1. zinc-blende CdTe (space group F-43m), -4.5% uniaxial strain along [111]: LDA strain energy per atom 10.91 meV/atom, axial stress under uniaxial loading (tensile positive) -2.215 GPa
2. 6H-zinc sulphide, uniaxially strained by -4.5% along [0001], zero transverse strain: LDA strain energy per atom 19.86 meV/atom, axial stress under uniaxial loading (tensile positive) -7.660 GPa
3. GaInSSe (space group P3m1, No. 156), biaxially strained by +3% in the (0001) plane: PBE+D3(BJ) strain energy per atom 12.38 meV/atom, mean in-plane normal stress in the tension-positive convention 2.598 GPa
4. intermetallic MnFe₂ (space group Cmme, No. 67), biaxially strained by +2.4% in the (100) plane: MEAM (force field) strain energy per atom 8.126 meV/atom, mean in-plane normal stress in the tension-positive convention 4.496 GPa
5. Pt₂PdNiGe₄ (platinum palladium nickel germanide) (space group Pm, No. 6), uniaxial strain ε = -1.5% along [001]: PET-OMat-S (machine-learned potential) strain energy per atom 1.123 meV/atom, axial stress under uniaxial loading (tensile positive) -1.481 GPa
6. HfWO₅ (hafnium tungsten oxide) (space group Pm, No. 6), uniaxial strain ε = +0.75% along [100]: GGA-PBE strain energy per atom 0.272 meV/atom, axial stress under uniaxial loading (tensile positive) 0.987 GPa
7. Pb₁₀S₉Se (space group C2/m, No. 12), uniaxial strain ε = +3% along [001]: r²SCAN strain energy per atom 4.668 meV/atom, axial stress under uniaxial loading (tensile positive) 1.861 GPa
8. MgTiS₃ (magnesium titanium sulfide) (space group P1, No. 1), sheared by +0.75% between the [100] and [010] axes: GGA-PBEsol strain energy per atom 0.123 meV/atom, shear stress σ_s 0.200 GPa
9. W₃S₅Se (space group Cm, No. 8), biaxially strained by +2% in the (001) plane: PBE+D3(BJ) strain energy per atom 12.23 meV/atom, mean in-plane normal stress in the tension-positive convention 5.336 GPa
10. Pt2GeSi (space group Pmn21), +3% biaxial strain in the (001) plane: PET-MAD-S 1.6 (machine-learned potential) strain energy per atom 16.34 meV/atom, mean in-plane normal stress in the tension-positive convention 4.982 GPa
11. HfTi₂N₃ (hafnium titanium nitride) (space group C2/m, No. 12), biaxially strained by -1.5% in the (001) plane: PET-OMat-S (machine-learned potential) strain energy per atom 7.119 meV/atom, mean in-plane normal stress in the tension-positive convention -7.434 GPa
12. Ti₆BSi₂ (space group P6̄2m, No. 189), biaxially strained by -0.8% in the (0001) plane: MACE-MPA-0 (machine-learned potential) strain energy per atom 1.558 meV/atom, mean in-plane normal stress in the tension-positive convention -2.142 GPa
13. SnSiO₄ (space group I4̄, No. 82), biaxially strained by +1% in the (110) plane: WC strain energy per atom 0.304 meV/atom, mean in-plane normal stress in the tension-positive convention 0.408 GPa
14. rock-salt MgS (space group Fm-3m), +3.6% shear strain between [001] and [110]: PET-MAD-S 1.6 (machine-learned potential) strain energy per atom 3.967 meV/atom, shear stress σ_s 2.025 GPa
15. NbMoSe3S (space group P3m1), -3% biaxial strain in the (0001) plane: LDA (remark: doubtful: it includes the strain energy of another functional's geometry) strain energy per atom 10.16 meV/atom
16. In2GaAs3 (space group I-4m2), -2.4% biaxial strain in the (001) plane: LDA strain energy per atom 8.702 meV/atom, mean in-plane normal stress in the tension-positive convention -2.298 GPa
17. Cd₄SSeTe₂ (space group Pm, No. 6), biaxially strained by +1.5% in the (001) plane: GGA-PBEsol strain energy per atom 2.606 meV/atom, mean in-plane normal stress in the tension-positive convention 0.899 GPa
18. intermetallic WAl₄ (space group Cm, No. 8), +1% biaxial strain in (010), no Poisson relaxation: GGA-PBE strain energy per atom 2.809 meV/atom, mean in-plane normal stress in the tension-positive convention 2.760 GPa
19. Ba₂OI₂ (space group Cmmm, No. 65), uniaxial strain ε = +2% along [010]: GGA-PBE strain energy per atom 0.844 meV/atom, axial stress under uniaxial loading (tensile positive) 0.400 GPa
20. intermetallic CoAg (space group P6̄m2, No. 187), uniaxially strained by -3.6% along [11̄00], zero transverse strain: EAM (force field) strain energy per atom 13.89 meV/atom, axial stress under uniaxial loading (tensile positive) -8.925 GPa
21. silica (SiO₂) (space group Cc, No. 9), sheared by +1.2% between the [100] and [010] axes: GGA-PBEsol strain energy per atom 0.112 meV/atom, shear stress σ_s 0.194 GPa
22. lead scandium niobate (Pb₂ScNbO₆) (space group Amm2, No. 38), uniaxial strain ε = +1.5% along [100]: PET-OMAD-S+D3(BJ) (machine-learned potential) strain energy per atom 1.770 meV/atom, axial stress under uniaxial loading (tensile positive) 2.784 GPa
23. Ba2ZrTiO6 (space group P4/mmm), +2.25% shear strain between [001] and [100]: MACE-MPA-0 (machine-learned potential) strain energy per atom 2.042 meV/atom, shear stress σ_s 2.045 GPa
24. Sn₅Ge₃Si₂ (space group Cm, No. 8), biaxially strained by -0.5% in the (001) plane: GGA-PBE strain energy per atom 0.498 meV/atom, mean in-plane normal stress in the tension-positive convention -0.489 GPa